- m-hafnium oxide, B interstitial defect (B_{i}): r2SCAN with HSE06 band edges (remark: a lower state may be missing; a further charge may be stable) lowest stable defect charge state -3 e
- nitrogen interstitial in the subsurface region of ScSi(010) (Sc-terminated), axes c < a < b, the most weakly bound atom of an adsorbed layer of 5.2 N atoms/nm² (3 per cell), with the others left on the surface, most stable site up to 2.15 Å deep: rev-vdW-DF2 (remark: this method missed its lab check on pure metals) relative energy vs. surface N 0.44 eV